Computed values

Fe5Si [P-3m1, No. 164] by r²SCAN → magnetic polarization J 2.12 T, spin polarization of the density of states at the Fermi level -48 %